GaPS2Se2 in No. 5, in the InPS2Se2 lattice | DFT-r2SCAN | lowest optical phonon frequency at Γ (imaginary shown as negative): 57.00 cm^-1 | average high-frequency dielectric constant: 5.371 | orientationally averaged refractive index in the long-wavelength limit: 2.317
Zn6Cu2Ag2LuLa in No. 44, -1.6% isotropic strain within the (010) plane | DFT-r2SCAN | lowest optical phonon frequency at Γ (imaginary shown as negative): 54.22 cm^-1
TaRbF6 in No. 225, +1% axial strain in the [001] direction | DFT-PBEsol | lowest optical phonon frequency at Γ (imaginary shown as negative): 18.64 cm^-1 | average high-frequency dielectric constant: 1.702 | orientationally averaged refractive index in the long-wavelength limit: 1.305 | birefringence Δn (n_e − n_o): -0.002
TaTi2S5Se in No. 156, at 6 GPa | r²SCAN+D3(BJ) | lowest optical phonon frequency at Γ (imaginary shown as negative): 43.58 cm^-1
AlLa3S in No. 221, in the La3ScS lattice | DFT-HSE06 | lowest optical phonon frequency at Γ (imaginary shown as negative): -51.01 cm^-1
Ta2W2Al in I4/mmm, on the lattice of Ta2W2Cu | DFT-r2SCAN | lowest optical phonon frequency at Γ (imaginary shown as negative): 101.9 cm^-1
AlBAs2 in No. 160, at 5 GPa | DFT-r2SCAN | lowest optical phonon frequency at Γ (imaginary shown as negative): 58.30 cm^-1
PdPt3 in No. 139, +1.5% isotropic strain within the (001) plane | PET-OMAD-S (machine-learned potential) | lowest optical phonon frequency at Γ (imaginary shown as negative): 115.2 cm^-1
Ga3Ir4Ge in No. 123, in the Co4Ga3Ge lattice | DFT-PBEsol | lowest optical phonon frequency at Γ (imaginary shown as negative): 88.08 cm^-1
NbNaRb2Se4 in No. 121 | SevenNet-0 (machine-learned potential) | lowest optical phonon frequency at Γ (imaginary shown as negative): 33.06 cm^-1
SnSc2Se in No. 166 | DFT-r2SCAN (remark: doubtful: it relaxed to a cell whose proportions differ from the given one's by over 8%) | lowest optical phonon frequency at Γ (imaginary shown as negative): 130.4 cm^-1
IrSr2H5 in No. 107, +1.2% axial strain in the [001] direction | PBEsol+D3(BJ) | lowest optical phonon frequency at Γ (imaginary shown as negative): 120.2 cm^-1
TiSc2GeC in No. 123 | MACE-MPA-0 (machine-learned potential) | lowest optical phonon frequency at Γ (imaginary shown as negative): 72.26 cm^-1
Be2MgSeS2 in No. 9, -1.2% axial strain in the [001] direction | CHGNet 0.3.0+D3(BJ) (machine-learned potential) | lowest optical phonon frequency at Γ (imaginary shown as negative): 67.83 cm^-1
CsBH4 in No. 216 | DFT-PBEsol | lowest optical phonon frequency at Γ (imaginary shown as negative): 153.9 cm^-1 | average high-frequency dielectric constant: 2.454 | orientationally averaged refractive index in the long-wavelength limit: 1.567 | birefringence Δn (n_e − n_o): 0.000; vs expt.: CsBH4 (Fm-3m): refractive index = 1.49 (at 589 nm)
GaKGeS4 in No. 82 | r²SCAN+D3(BJ) | lowest optical phonon frequency at Γ (imaginary shown as negative): 78.03 cm^-1 | average high-frequency dielectric constant: 4.568 | orientationally averaged refractive index in the long-wavelength limit: 2.137 | birefringence Δn (n_e − n_o): -0.068
GaSb3N3As in No. 156 | DFT-r2SCAN | lowest optical phonon frequency at Γ (imaginary shown as negative): 12.86 cm^-1
AlCa2Ba in No. 123 | DFT-HSE06 | lowest optical phonon frequency at Γ (imaginary shown as negative): 50.57 cm^-1
PbIn2Br6 in No. 146 | vdW-DF-C09 | lowest optical phonon frequency at Γ (imaginary shown as negative): 28.78 cm^-1
SnZr3 in No. 221 | PBEsol+SOC | lowest optical phonon frequency at Γ (imaginary shown as negative): 149.5 cm^-1
Ti2N in No. 166 | PET-OMat-S (machine-learned potential) | lowest optical phonon frequency at Γ (imaginary shown as negative): 227.6 cm^-1
WAl5 in R32 | EAM (force field) (remark: doubtful: it relaxed to a cell whose proportions differ from the given one's by over 8%) | lowest optical phonon frequency at Γ (imaginary shown as negative): 72.87 cm^-1
CuRb3I2 in No. 71, biaxially strained by +1.5% in the (001) plane, cell otherwise fixed | LDA+U | lowest optical phonon frequency at Γ (imaginary shown as negative): 33.92 cm^-1
Rh2Cr in No. 71 | DFT-HSE06 (remark: not the ground state; doubtful) | lowest optical phonon frequency at Γ (imaginary shown as negative): 136.0 cm^-1
ordered In0.4Ga0.6As0.6Sb0.4 in No. 160 | MACE-MPA-0 (machine-learned potential) | lowest optical phonon frequency at Γ (imaginary shown as negative): 29.05 cm^-1
CdAg2SiSeTe3 in No. 8, biaxially strained by -3.6% in the (100) plane, cell otherwise fixed | PET-OMat-S (machine-learned potential) | lowest optical phonon frequency at Γ (imaginary shown as negative): 14.44 cm^-1
ordered CdGeAs0.5P1.5 in No. 5, +2% axial strain in the [100] direction | PET-OMat-S (machine-learned potential) | lowest optical phonon frequency at Γ (imaginary shown as negative): 56.11 cm^-1
NaKRbP in No. 216 | DFT-PBEsol | lowest optical phonon frequency at Γ (imaginary shown as negative): 89.28 cm^-1 | birefringence Δn (n_e − n_o): 0.000
Al2BAs3 in No. 156, at 4.5 GPa | DFT-r2SCAN | lowest optical phonon frequency at Γ (imaginary shown as negative): 65.47 cm^-1 | κ_l,avg (300 K): 43.84 W/m-K | in-plane (⊥ c) lattice thermal conductivity at 300 K: 46.61 W/m-K | mean phonon thermal conductivity κ_ph at 300 K, excluding phonon-isotope scattering: 44.12 W/m-K
BaSrCaAs2 in Cmc21 | DFT-r2SCAN | lowest optical phonon frequency at Γ (imaginary shown as negative): 54.11 cm^-1 | average high-frequency dielectric constant: 7.009 | orientationally averaged refractive index in the long-wavelength limit: 2.647
ZrCd2O4 in No. 74 | DFT-PBEsol | lowest optical phonon frequency at Γ (imaginary shown as negative): 44.49 cm^-1 | average high-frequency dielectric constant: 4.894 | orientationally averaged refractive index in the long-wavelength limit: 2.212
Ag2Bi2S3Se in C2, on the lattice of Ag2Tl2S3Se | DFT-r2SCAN | lowest optical phonon frequency at Γ (imaginary shown as negative): -35.57 cm^-1